crystal & space group & case & functional & remark & result \\
\hline
3C-SiC & F-43m & Ni on C's site, charge +2, Ni relaxed off the site, like an interstitial beside a vacancy, no free-carrier scattering, 1e20 defects/cm³ & HSE06 (partly with r²SCAN force constants) + T-matrix and Boltzmann transport & the same calculation in r2SCAN missed its lab check on dopants that give free carriers; the defect's scattering is probably a little low; may not be converged in the phonon mesh; from a small supercell, whose images affect the defect strongly & lattice thermal conductivity at 300 K (free paths limited by boundaries to 20 nm) 27.2 W/(m K); lattice thermal conductivity at 300 K (free paths limited by boundaries to 100 nm) 51.9 W/(m K); lattice thermal conductivity at 300 K (free paths limited by boundaries to 1000 nm) 77.4 W/(m K) \\
SiN:H (amorphous, H content 20 at.%, model Si44N62H26) & - & one H2O molecule, at the migration bottleneck of one glass model, centred 0.62 Å from the nearest atom before gas insertion, tightest contact 1.40 Å from guest H to host H & rev-vdW-DF2 on r²SCAN+rVV10 geometries & not checked against measurements; the glass is a bond-switching model; for the intact gas, which may also react with the glass & barrier to permeation (highest point of the easiest path through the glass, relative to the free gas) 1.68 eV; barrier to diffusion (highest point of the easiest path through the glass, relative to the lowest site) 2.23 eV \\
gas-phase dissociation BH2(NHMe) → BH2 + NHMe & - & - & PBE0-D3(BJ)//ωB97X-D3(BJ) & not checked against measurements & bond dissociation energy at 0 K 5.74 eV \\
gaseous TeS2 & - & name: tellurium disulfide & CCSD(T)//ωB97X-D3(BJ) & not checked against measurements; spin-contaminated & vertical ionization energy 9.35 eV; adiabatic ionization energy (the cation is rearranged) 8.39 eV; vertical electron affinity 2.46 eV \\
Mo(CH3)Cl4 adsorbed on the Mo (111) facet & - & - & rev-vdW-DF2 & this method missed its lab check; some starts fell apart, so it may be short-lived & formation energy (against Mo(s), CH4(g), HCl(g) and H2(g)) -6.20 eV \\
gas-phase ion-pair formation e⁻ + n-C5H12 → nBu⁺ (rearranged) + CH3⁻ + e⁻ & - & parent molecule: pentane & PBE0-D3(BJ)//ωB97X-D3(BJ) & not checked against measurements & thermochemical threshold energy at 0 K 10.78 eV \\
amorphous TiO2 with 4.1 OH/nm² & - & reaction C5H7O2* + H2O → Hacac + OH* at a full inhibitor layer of acetylacetone (enol) (bound by Hacac + OH* → C5H7O2* + H2O; 2.0 per nm²), A = 1.46 nm² per cell & ωB97M-V//r²SCAN+rVV10 & r2SCAN+rVV10 missed its lab check on layers' densities and losses; one patch of a glass that a learned potential made & activation barrier (from the adsorbed state) 0.67 eV; transition-state energy (relative to the separated reactants) 0.06 eV; reaction energy (from the separated reactants to the adsorbed products) -0.03 eV; reaction energy (from the separated reactants to the separated products) 0.90 eV; desorption energy of the gaseous product 0.92 eV \\
niobium arsenide & I41md & free-standing (001) slab, 0.59 nm thick,, thickness: 4 atomic layers, termination: asymmetric (Nb on top), top-side adsorbate: ordered F at 8.3 atoms/nm², temperature: 300 K, transport axis: in-plane <100> with the higher conductance & RPBE on rescaled r²SCAN geometries & not checked against measurements; functionals differ widely on its moments & ballistic conductance per width (Fermi level shifted by -0.2 eV) 6.05 G₀/nm; ballistic conductance per width (Fermi level shifted by -0.1 eV) 5.98 G₀/nm; ballistic conductance per width (Fermi level shifted by +0.1 eV) 5.13 G₀/nm; ballistic conductance per width (Fermi level shifted by +0.2 eV) 3.51 G₀/nm \\
amorphous HfO2 film on amorphous SiO2 & - & O atom (bonded to 3 Hf at 1.92 to 2.13 Å; 3.9 Å from the defect's centre; 3.2 Å into the amorphous HfO2 from the interface) at an O vacancy (charge +2; 5.5 Å into the amorphous HfO2 from the interface) in a stack & r²SCAN ΔSCF on HSE06 geometries & atoms' shifts narrowly missed their lab check; one small model of the interface & core-level O 1s binding-energy shift (relative to the mean line inside the amorphous HfO2 without the defect) 0.32 eV \\
gas-phase ion-pair formation e⁻ + TaMeCl3 → TaCl3⁺ + CH3⁻ + e⁻ & - & - & r²SCAN-D4//ωB97X-D3(BJ) & not checked against measurements & thermochemical threshold energy at 0 K 10.34 eV \\
MnP-type PdSn & - & geometry optimized at the r²SCAN level, axis convention b < a < c & r²SCAN with spin–orbit coupling + Boltzmann transport with a constant mean free path & the same calculation in r2SCAN missed its lab check; a component's sign depends on the scattering that is assumed & ordinary weak-field Hall coefficient at 295 K (negative if electron-like) (field along a) 0.288 ×10⁻¹⁰ m³/C; ordinary weak-field Hall coefficient at 295 K (negative if electron-like) (field along b) -4.83 ×10⁻¹⁰ m³/C; ordinary weak-field Hall coefficient at 295 K (negative if electron-like) (field along c) -0.091 ×10⁻¹⁰ m³/C; ordinary weak-field Hall coefficient at 295 K (negative if electron-like) (averaged over directions) -1.54 ×10⁻¹⁰ m³/C \\
reaction CH3OH* → CH3* + OH* on Ru(0001) precovered with 1.9 (EtCp) per nm² & - & in-plane cell area 1.59 nm² & optB88-vdW//rev-vdW-DF2 & the same calculation in rev-vdW-DF2 missed its lab check on clean surfaces' barriers; a structure isn't fully relaxed & activation barrier from the adsorbed reactant 1.43 eV; reverse activation barrier from the separately adsorbed products 2.14 eV; energy of the transition state relative to the gas-phase reactant 0.79 eV \\
gaseous MoCl(CO) & - & name: carbonylchloromolybdenum & PBE0-D3(BJ)//ωB97X-D3(BJ) & not checked against measurements; an electronic state is unsure & vertical electron affinity 1.14 eV \\
Si4O5N2-covered Si(001) & - & Si atom (bonded to 3 Si at 2.35 to 2.51 Å; 1.9 Å from the defect's centre; 5.8 Å into the Si from the interface) at a Si vacancy (charge 0; 5.1 Å into the Si from the interface) in a stack & HSE06 ΔSCF & atoms' shifts narrowly missed their lab check; one small model of the interface; the frozen core made Si's shifts 12% too large in test molecules & core-level Si 2p binding-energy shift (relative to the mean line inside the Si without the defect) 0.24 eV \\
Na adatom on a free-standing 1H-NbS2 monolayer with a V_S2 column vacancy (top and bottom S of the same column missing) & - & - & RPBE on rev-vdW-DF2 geometries & the same calculation in r2SCAN+rVV10 missed its lab check & energy relative to the free atom (at the transition state for passing through) 0.36 eV; energy relative to an adatom on the pristine sheet (at the transition state for passing through) 3.22 eV \\
non-crystalline InGaZnO4 formed by cooling at 270 kelvin per picosecond & - & Ga atom (neighbours O at 1.85, 1.87, 1.96 and 2.06 Å; H at 1.67 Å; nearest metal Zn at 2.82 Å; 1.67 Å from the defect) at interstitial H (charge -1; as H on metal; nearest metals Ga at 1.7 Å, Ga at 1.8 Å, Ga at 2.5 Å, In at 2.8 Å and Ga at 3.2 Å) & LAK on r²SCAN geometries & such values missed their lab check; a learned potential made the glass; usually not the lowest form at this charge; includes a lasting rearrangement of the glass & quadrupole coupling C_Q of ⁷¹Ga 7.5 MHz; field-gradient asymmetry η 0.60 \\
rearranged form of amorphous SiO2 with F & - & one impact of a neutral 15 eV Ar atom, incident along the normal, aimed at a point 0.1 Å from the highest Si atom, on a line that passes 0.89 Å from F 0.8 Å above the top and 0.10 Å from Si 0.4 Å below the top, slab at 0 K, depths below the host's highest atom, negative above it & r²SCAN molecular dynamics & the total energy wasn't well conserved; one trajectory, not a mean; a learned potential made the glass & kinetic energy of the slab (at 89.9 fs) 4.58 eV; kinetic energy of the slab (at 110.9 fs) 4.87 eV; kinetic energy of the slab (at 151.5 fs) 5.15 eV; kinetic energy of the slab (at 274.3 fs) 5.23 eV \\
wurtzite zinc oxide & P63mc & Sn on the Zn site, net charge +2 e & r2SCAN & such values missed their lab check, which had only other elements & initial-state Zn 2p binding-energy shift from the perfect crystal (mean over 10 atoms 3.3 Å from the defect's centre) 1.01 eV \\
HfO2:Si (polar orthorhombic, Pca2_1) with Si on 3.12% of cation sites and 3.12% of O sites vacant, the vacancies uncompensated & - & fully relaxed, one Hf31SiO62 SQS, uniform switching through the tetragonal P4_2/nmc structure & r²SCAN+rVV10 & the tetragonal structure is distorted & mean travel of the anions relative to the cations 0.560 Å; effective charge of an anion over its travel -1.93 e \\
rutile TiO2 with 2 La for Ti and 2 Cl for O in 8 formula units & - & lowest arrangement found, stress-free, space group P1, the ideal rutile cell's axes a ≤ b, single domain at 0 K and fixed strain & LDA & the same calculation in r2SCAN+rVV10 missed its lab check; the rutile cell is probably only metastable; the rutile cell is partly reconstructed; undoped rutile TiO2 comes out much too soft & permittivity between fields of ±1 MV/cm (along a) 27.0; polarization induced by 1 MV/cm (along a, in the stiffer sense) 2.30 μC/cm²; energy density stored at 1 MV/cm (along a, in the stiffer sense) 1.15 J/cm³; polarization induced by 1 MV/cm (along a, in the softer sense) 2.31 μC/cm²; energy density stored at 1 MV/cm (along a, in the softer sense) 1.15 J/cm³ \\
pristine TiN (100) facet & - & intact adsorbed hexafluorobutadiene, θ = 0.86 nm⁻² & r²SCAN on r²SCAN+rVV10 geometries & partly dissociated, with a bond stretched by over 18%; at best metastable, as a reacted form is lower & work function with the adsorbate 4.29 eV \\
gas-phase dissociative electron attachment e⁻ + RhCp(C4H6) → RhCp⁻ + 1,3-C4H6 & - & ligand: butadiene & r²SCAN-D4//ωB97X-D3(BJ) & not checked against measurements & thermochemical threshold energy at 0 K 2.74 eV \\
planar-constrained hexagonal h-ZnO with 41.7% of the cations replaced by Be & - & fully relaxed, single Zn28Be20O48 SQS & r2SCAN & not checked against measurements & energy relative to the wurtzite phase 214.3 meV per formula unit \\
the gas-phase reaction Cd(OiPr)2 → Cd(OiPr) + OiPr & - & - & ωB97M-V//PBE0-D3(BJ) & not checked against measurements & bond dissociation enthalpy at 298 K 292.9 kJ/mol; Gibbs energy of reaction at 298 K and 1 bar 238 kJ/mol; Gibbs energy of reaction at 500 K and 1 bar 197 kJ/mol; Gibbs energy of reaction at 700 K and 1 bar 157 kJ/mol \\
N2O/Ti(0001), clean surface & - & molecularly adsorbed at 0.84 per nm² & rev-vdW-DF2 & the same calculation in r2SCAN+rVV10 missed its lab check; the program warned about an electronic state; at best metastable, as a reacted form is lower in r2SCAN+rVV10 & adsorption energy (negative if bound) -4.80 eV \\
gas-phase dissociative ionization e⁻ + AlMe2(SiH3) → AlMe(SiH3) + CH3⁺ + 2 e⁻ & - & - & B2GP-PLYP-D3(BJ)//ωB97X-D3(BJ) & not checked against measurements & thermochemical threshold energy at 0 K 13.13 eV \\
hafnium–tantalum neutral-atom pair in isolation & - & spin treatment: unrestricted, state: lowest found & scalar-relativistic LDA & unlike r2SCAN's & net number of unpaired spins (1.8 Å apart) 3 \\
electron-impact fragmentation of MoHCl4 gas into the cation MoCl4⁺ and the atomic anion H⁻ & - & - & B2GP-PLYP-D3(BJ)//ωB97X-D3(BJ) & not checked against measurements & thermochemical threshold energy at 0 K 9.39 eV \\
SrHfO3-based perovskite alloy with 1 Nb on the Hf sublattice and 1 N on the O sublattice per 8 formula units & - & lowest-energy configuration found, zero stress, space group P1 & r²SCAN+rVV10 & not checked against measurements & mean bond length of Sr 2.698 Å; shortest bond of Sr 2.491 Å; effective coordination number of Sr 8.4; largest displacement of Sr from its ideal site 0.18 Å; mean bond length of Hf 2.077 Å; shortest bond of Hf 2.047 Å \\
gas-phase reaction MoO2Cl2(NH3) → MoO2Cl2 + NH3 & - & - & ωB97M(2)//PBE0-D3(BJ) & this method missed its lab check & bond dissociation enthalpy at 298 K 67.1 kJ/mol \\
reaction Si3H8* + Br* → SiH3SiH2SiH2* + HBr* on Si-terminated C54-TiSi2(111) & - & - & RPBE//rev-vdW-DF2 & - & activation barrier from the separately adsorbed reactants 1.08 eV \\
gas-phase reaction Ru(cod)(CO)3 → Ru(cod)(CO)2 + CO & - & cod: 1,5-cyclooctadiene & CCSD(T)//PBE0-D3(BJ) & the same calculation in ωB97M-V missed its lab check & reaction enthalpy at 298 K 133.0 kJ/mol \\